Relaxed structures from a DFT study of SiH2CH3 adsorbed on Si-terminated MnP-type RhSi(011) (axes b < a < c) precovered with 12.6 Si per nm²

They can include metastable forms and reference structures, such as a clean host or a free molecule. Learned potentials proposed many of the starting structures, and made any amorphous part.

A slab (CH5Rh48Si69), relaxed in rev-vdW-DF2 with the first 48 atoms held:
123
Lattice="13.2151 0 0 -5.5688 11.9845 0 0 0 27.5" pbc="T T F"
Si 12.645 1.027 6
Si 5.431 1.414 6
Si 7.949 4.023 6
Si 0.735 4.41 6
Si 3.253 7.019 6
Si 9.255 7.406 6
Si -1.443 10.016 6
Si 4.559 10.403 6
Rh 10.353 0.718 6.726
Rh 1.421 2.201 6.726
Rh 5.657 3.714 6.726
Rh 9.94 5.197 6.726
Rh 0.961 6.71 6.726
Rh 5.244 8.194 6.726
Rh -3.735 9.707 6.726
Rh 0.548 11.19 6.726
Rh 3.475 0.243 6.992
Rh 7.711 1.756 6.992
Rh -1.221 3.239 6.992
Rh 3.015 4.752 6.992
Rh 7.298 6.235 6.992
Rh -1.681 7.748 6.992
Rh 2.602 9.231 6.992
Rh 6.838 10.744 6.992
Si 3.701 2.543 7.718
Si 9.702 2.93 7.718
Si -0.995 5.539 7.718
Si 5.006 5.926 7.718
Si 7.524 8.535 7.718
Si 0.31 8.922 7.718
Si 2.828 11.531 7.718
Si -4.386 11.918 7.718
Si 0.161 2.173 8.795
Si 6.162 2.559 8.795
Si 8.68 5.169 8.795
Si 1.466 5.556 8.795
Si 3.984 8.165 8.795
Si -3.23 8.552 8.795
Si -0.712 11.161 8.795
Si 5.289 11.548 8.795
Rh 6.848 0.35 9.521
Rh 11.084 1.863 9.521
Rh 2.152 3.346 9.521
Rh 6.388 4.859 9.521
Rh -2.544 6.343 9.521
Rh 1.692 7.856 9.521
Rh 5.975 9.339 9.521
Rh -3.004 10.852 9.521
Rh 4.216 1.411 9.773
Rh 8.453 2.933 9.824
Rh -0.471 4.406 9.803
Rh 3.763 5.913 9.815
Rh 8.056 7.4 9.794
Rh -0.947 8.904 9.788
Rh 3.343 10.388 9.767
Rh 7.586 11.928 9.756
Si 9.103 0.704 10.531
Si 1.924 1.105 10.479
Si 10.455 4.092 10.489
Si -0.28 6.714 10.522
Si 5.804 7.051 10.506
Si 8.244 9.712 10.464
Si 1.071 10.066 10.478
Si 4.446 3.683 10.553
Si 4.747 9.382 11.546
Si 5.62 0.409 11.575
Si 11.618 0.802 11.57
Si 0.957 3.396 11.607
Si 9.448 6.378 11.632
Si 2.244 6.765 11.577
Si -2.491 9.702 11.58
Si 6.946 3.825 11.668
Rh 3.288 0.055 12.212
Rh 6.768 10.615 12.225
Rh 7.623 1.562 12.398
Rh -1.362 3.061 12.37
Rh 2.925 4.551 12.443
Rh -1.762 7.547 12.415
Rh 2.486 9.097 12.357
Rh 7.164 6.126 12.458
Rh 8.743 8.564 12.54
Rh -0.231 10.084 12.464
Rh 0.686 1.125 12.621
Rh 9.211 4.071 12.562
Rh 0.285 5.571 12.604
Rh 4.489 7.067 12.553
Rh 4.105 11.552 12.636
Rh 4.981 2.589 12.682
Si 1.716 11.289 13.245
Si -2.043 5.33 13.339
Si 0.561 7.937 13.317
Si 6.396 8.409 13.266
Si -4.152 10.861 13.265
Si 9.984 1.832 13.367
Si 2.671 2.296 13.35
Si 5.223 4.862 13.358
Si -0.523 2.218 14.409
Si 1.923 5.505 14.415
Si 5.606 10.432 14.387
Si 6.553 1.424 14.543
Si 3.069 7.706 14.472
Si -1.905 11.288 14.522
Si 3.262 10.067 14.735
Si 7.384 11.902 14.847
Si 9.025 4.91 14.857
Si 7.612 6.813 14.887
Si -1.996 7.754 14.882
Si 4.184 1.536 15.043
Si 8.567 2.61 15.043
Si -0.197 4.498 14.95
Si 5.194 6.49 15.043
Si 9.061 8.643 15.015
Si -0.334 9.527 15.021
Si 1.397 11.16 15.798
Si -2.118 5.59 15.901
Si -3.937 10.828 15.863
Si 4.191 2.46 17.215
H 1.914 3.461 17.163
H 4.956 3.747 17.161
H 1.863 1.795 17.797
C 2.43 2.737 17.812
H 4.922 1.51 18.111
H 2.425 3.129 18.84

A slab (CH5Rh48Si69), relaxed in rev-vdW-DF2 with the first 48 atoms held:
123
Lattice="13.2151 0 0 -5.5688 11.9845 0 0 0 27.5" pbc="T T F"
Si 12.645 1.027 6
Si 5.431 1.414 6
Si 7.949 4.023 6
Si 0.735 4.41 6
Si 3.253 7.019 6
Si 9.255 7.406 6
Si -1.443 10.016 6
Si 4.559 10.403 6
Rh 10.353 0.718 6.726
Rh 1.421 2.201 6.726
Rh 5.657 3.714 6.726
Rh 9.94 5.197 6.726
Rh 0.961 6.71 6.726
Rh 5.244 8.194 6.726
Rh -3.735 9.707 6.726
Rh 0.548 11.19 6.726
Rh 3.475 0.243 6.992
Rh 7.711 1.756 6.992
Rh -1.221 3.239 6.992
Rh 3.015 4.752 6.992
Rh 7.298 6.235 6.992
Rh -1.681 7.748 6.992
Rh 2.602 9.231 6.992
Rh 6.838 10.744 6.992
Si 3.701 2.543 7.718
Si 9.702 2.93 7.718
Si -0.995 5.539 7.718
Si 5.006 5.926 7.718
Si 7.524 8.535 7.718
Si 0.31 8.922 7.718
Si 2.828 11.531 7.718
Si -4.386 11.918 7.718
Si 0.161 2.173 8.795
Si 6.162 2.559 8.795
Si 8.68 5.169 8.795
Si 1.466 5.556 8.795
Si 3.984 8.165 8.795
Si -3.23 8.552 8.795
Si -0.712 11.161 8.795
Si 5.289 11.548 8.795
Rh 6.848 0.35 9.521
Rh 11.084 1.863 9.521
Rh 2.152 3.346 9.521
Rh 6.388 4.859 9.521
Rh -2.544 6.343 9.521
Rh 1.692 7.856 9.521
Rh 5.975 9.339 9.521
Rh -3.004 10.852 9.521
Rh 4.216 1.412 9.773
Rh 8.453 2.933 9.824
Rh -0.471 4.406 9.803
Rh 3.763 5.913 9.815
Rh 8.056 7.4 9.794
Rh -0.947 8.905 9.788
Rh 3.343 10.388 9.767
Rh 7.586 11.928 9.756
Si 9.103 0.704 10.531
Si 1.924 1.105 10.479
Si 10.455 4.092 10.489
Si -0.28 6.714 10.522
Si 5.805 7.051 10.506
Si 8.244 9.712 10.465
Si 1.071 10.066 10.478
Si 4.446 3.684 10.553
Si 4.747 9.382 11.547
Si 5.62 0.409 11.575
Si 11.618 0.802 11.57
Si 0.958 3.396 11.607
Si 9.448 6.379 11.632
Si 2.244 6.765 11.577
Si -2.491 9.702 11.58
Si 6.946 3.825 11.668
Rh 3.288 0.055 12.212
Rh 6.769 10.616 12.227
Rh 7.623 1.563 12.399
Rh -1.362 3.061 12.37
Rh 2.925 4.552 12.443
Rh -1.762 7.547 12.415
Rh 2.486 9.097 12.357
Rh 7.164 6.126 12.458
Rh 8.743 8.564 12.54
Rh -0.231 10.085 12.464
Rh 0.687 1.125 12.621
Rh 9.211 4.071 12.562
Rh 0.285 5.571 12.603
Rh 4.489 7.067 12.553
Rh 4.105 11.552 12.636
Rh 4.981 2.589 12.682
Si 1.716 11.289 13.244
Si 2.671 2.297 13.35
Si -2.043 5.33 13.339
Si 0.561 7.937 13.317
Si 6.396 8.409 13.267
Si -4.152 10.862 13.265
Si 9.984 1.833 13.367
Si 5.223 4.862 13.358
Si -0.522 2.219 14.409
Si 1.922 5.506 14.413
Si 5.606 10.431 14.388
Si 6.553 1.424 14.543
Si 3.069 7.707 14.473
Si -1.905 11.29 14.523
Si 3.262 10.068 14.735
Si 7.384 11.902 14.845
Si 9.025 4.911 14.857
Si 7.612 6.814 14.887
Si -1.996 7.755 14.882
Si 4.185 1.538 15.043
Si 8.568 2.61 15.044
Si -0.198 4.499 14.95
Si 5.195 6.49 15.042
Si 9.061 8.644 15.016
Si -0.335 9.528 15.021
Si 1.398 11.161 15.798
Si -2.118 5.591 15.901
Si -3.938 10.829 15.864
H 1.931 3.493 17.148
Si 4.195 2.465 17.214
H 4.977 3.743 17.163
H 1.857 1.832 17.792
C 2.436 2.767 17.804
H 4.91 1.505 18.112
H 2.432 3.166 18.829

A slab (CH5Rh48Si69), relaxed in rev-vdW-DF2 with the first 48 atoms held:
123
Lattice="13.2151 0 0 -5.5688 11.9845 0 0 0 27.5" pbc="T T F"
Si 12.645 1.027 6
Si 5.431 1.414 6
Si 7.949 4.023 6
Si 0.735 4.41 6
Si 3.253 7.019 6
Si 9.255 7.406 6
Si -1.443 10.016 6
Si 4.559 10.403 6
Rh 10.353 0.718 6.726
Rh 1.421 2.201 6.726
Rh 5.657 3.714 6.726
Rh 9.94 5.197 6.726
Rh 0.961 6.71 6.726
Rh 5.244 8.194 6.726
Rh -3.735 9.707 6.726
Rh 0.548 11.19 6.726
Rh 3.475 0.243 6.992
Rh 7.711 1.756 6.992
Rh -1.221 3.239 6.992
Rh 3.015 4.752 6.992
Rh 7.298 6.235 6.992
Rh -1.681 7.748 6.992
Rh 2.602 9.231 6.992
Rh 6.838 10.744 6.992
Si 3.701 2.543 7.718
Si 9.702 2.93 7.718
Si -0.995 5.539 7.718
Si 5.006 5.926 7.718
Si 7.524 8.535 7.718
Si 0.31 8.922 7.718
Si 2.828 11.531 7.718
Si -4.386 11.918 7.718
Si 0.161 2.173 8.795
Si 6.162 2.559 8.795
Si 8.68 5.169 8.795
Si 1.466 5.556 8.795
Si 3.984 8.165 8.795
Si -3.23 8.552 8.795
Si -0.712 11.161 8.795
Si 5.289 11.548 8.795
Rh 6.848 0.35 9.521
Rh 11.084 1.863 9.521
Rh 2.152 3.346 9.521
Rh 6.388 4.859 9.521
Rh -2.544 6.343 9.521
Rh 1.692 7.856 9.521
Rh 5.975 9.339 9.521
Rh -3.004 10.852 9.521
Rh 4.216 1.412 9.774
Rh 8.453 2.933 9.823
Rh -0.472 4.406 9.802
Rh 3.763 5.914 9.815
Rh 8.056 7.4 9.794
Rh -0.947 8.904 9.789
Rh 3.343 10.388 9.767
Rh 7.586 11.928 9.756
Si 9.103 0.704 10.53
Si 1.925 1.104 10.479
Si 10.454 4.092 10.489
Si -0.28 6.713 10.523
Si 5.805 7.051 10.507
Si 8.244 9.712 10.465
Si 1.072 10.065 10.479
Si 4.446 3.684 10.552
Si 4.746 9.382 11.547
Si 5.62 0.407 11.575
Si 11.617 0.801 11.569
Si 0.956 3.397 11.605
Si 9.448 6.378 11.633
Si 2.243 6.767 11.577
Si -2.491 9.702 11.581
Si 6.946 3.825 11.667
Rh 3.288 0.053 12.214
Rh 6.769 10.615 12.227
Rh 7.623 1.562 12.397
Rh -1.363 3.061 12.368
Rh 2.924 4.552 12.44
Rh -1.762 7.547 12.416
Rh 2.486 9.097 12.361
Rh 7.164 6.125 12.458
Rh 8.743 8.564 12.541
Rh -0.23 10.084 12.463
Rh 0.685 1.124 12.619
Rh 9.211 4.071 12.563
Rh 0.285 5.57 12.604
Rh 4.489 7.066 12.554
Rh 4.104 11.552 12.635
Rh 4.981 2.589 12.681
Si 1.716 11.291 13.245
Si 2.668 2.298 13.34
Si -2.041 5.329 13.34
Si 0.56 7.937 13.319
Si 6.395 8.409 13.266
Si -4.153 10.861 13.265
Si 9.983 1.832 13.367
Si 5.223 4.862 13.357
Si -0.524 2.22 14.407
Si 1.923 5.501 14.414
Si 5.604 10.431 14.387
Si 6.549 1.426 14.54
Si 3.069 7.702 14.475
Si -1.912 11.298 14.531
Si 3.262 10.063 14.734
Si 7.38 11.903 14.844
Si 9.026 4.912 14.857
Si 7.613 6.815 14.887
Si -1.994 7.757 14.883
Si 4.179 1.551 15.035
Si 8.565 2.612 15.041
Si -0.192 4.497 14.961
Si 5.195 6.488 15.044
Si 9.062 8.646 15.017
Si -0.339 9.536 15.021
Si 1.399 11.159 15.797
Si -2.116 5.592 15.9
Si -3.944 10.832 15.864
Si 4.174 2.501 17.199
H 5.235 3.558 17.26
H 2.847 3.164 17.408
H 5.442 0.677 18.326
H 3.688 0.376 18.398
C 4.463 1.153 18.478
H 4.43 1.572 19.495

A slab (CH5Rh48Si69), relaxed in rev-vdW-DF2 with the first 48 atoms held:
123
Lattice="13.2151 0 0 -5.5688 11.9845 0 0 0 27.5" pbc="T T F"
Si 12.645 1.027 6
Si 5.431 1.414 6
Si 7.949 4.023 6
Si 0.735 4.41 6
Si 3.253 7.019 6
Si 9.255 7.406 6
Si -1.443 10.016 6
Si 4.559 10.403 6
Rh 10.353 0.718 6.726
Rh 1.421 2.201 6.726
Rh 5.657 3.714 6.726
Rh 9.94 5.197 6.726
Rh 0.961 6.71 6.726
Rh 5.244 8.194 6.726
Rh -3.735 9.707 6.726
Rh 0.548 11.19 6.726
Rh 3.475 0.243 6.992
Rh 7.711 1.756 6.992
Rh -1.221 3.239 6.992
Rh 3.015 4.752 6.992
Rh 7.298 6.235 6.992
Rh -1.681 7.748 6.992
Rh 2.602 9.231 6.992
Rh 6.838 10.744 6.992
Si 3.701 2.543 7.718
Si 9.702 2.93 7.718
Si -0.995 5.539 7.718
Si 5.006 5.926 7.718
Si 7.524 8.535 7.718
Si 0.31 8.922 7.718
Si 2.828 11.531 7.718
Si -4.386 11.918 7.718
Si 0.161 2.173 8.795
Si 6.162 2.559 8.795
Si 8.68 5.169 8.795
Si 1.466 5.556 8.795
Si 3.984 8.165 8.795
Si -3.23 8.552 8.795
Si -0.712 11.161 8.795
Si 5.289 11.548 8.795
Rh 6.848 0.35 9.521
Rh 11.084 1.863 9.521
Rh 2.152 3.346 9.521
Rh 6.388 4.859 9.521
Rh -2.544 6.343 9.521
Rh 1.692 7.856 9.521
Rh 5.975 9.339 9.521
Rh -3.004 10.852 9.521
Rh 4.216 1.412 9.774
Rh 8.453 2.933 9.825
Rh -0.471 4.407 9.803
Rh 3.764 5.914 9.816
Rh 8.056 7.401 9.795
Rh -0.947 8.905 9.789
Rh 3.343 10.388 9.767
Rh 7.586 11.928 9.757
Si 9.103 0.704 10.532
Si 1.926 1.104 10.479
Si 10.455 4.092 10.489
Si -0.28 6.714 10.522
Si 5.806 7.052 10.504
Si 8.244 9.713 10.467
Si 1.072 10.066 10.478
Si 4.446 3.684 10.553
Si 4.748 9.386 11.547
Si 5.621 0.41 11.575
Si 11.618 0.802 11.569
Si 0.959 3.398 11.607
Si 9.45 6.379 11.633
Si 2.244 6.766 11.577
Si -2.491 9.703 11.581
Si 6.946 3.825 11.667
Rh 3.289 0.053 12.214
Rh 6.77 10.618 12.231
Rh 7.623 1.564 12.401
Rh -1.362 3.061 12.368
Rh 2.927 4.555 12.446
Rh -1.761 7.548 12.418
Rh 2.486 9.097 12.359
Rh 7.164 6.126 12.454
Rh 4.49 7.069 12.55
Rh 8.743 8.564 12.541
Rh -0.229 10.085 12.463
Rh 0.688 1.126 12.618
Rh 9.211 4.072 12.563
Rh 0.286 5.57 12.604
Rh 4.104 11.553 12.639
Rh 4.981 2.59 12.682
Si 1.715 11.291 13.245
Si 2.67 2.298 13.347
Si -2.039 5.329 13.341
Si 0.56 7.938 13.317
Si 6.395 8.41 13.266
Si -4.152 10.862 13.266
Si 9.986 1.833 13.367
Si 5.227 4.864 13.357
Si -0.518 2.223 14.406
Si 1.921 5.509 14.412
Si 5.607 10.432 14.392
Si 6.547 1.435 14.542
Si 3.071 7.707 14.473
Si -1.911 11.292 14.529
Si 3.263 10.069 14.735
Si 7.383 11.905 14.845
Si 9.03 4.915 14.856
Si 7.623 6.823 14.88
Si -1.991 7.758 14.884
Si 4.178 1.54 15.044
Si 8.567 2.616 15.04
Si -0.188 4.498 14.964
Si 5.208 6.501 15.032
Si 9.069 8.653 15.016
Si -0.334 9.535 15.021
Si 1.4 11.164 15.796
Si -2.112 5.594 15.902
Si -3.94 10.837 15.868
H 4.204 4.017 16.946
Si 4.06 2.542 17.175
H 2.68 2.281 17.695
H 6.377 2.122 17.989
C 5.367 1.911 18.371
H 5.279 0.824 18.506
H 5.257 2.397 19.352
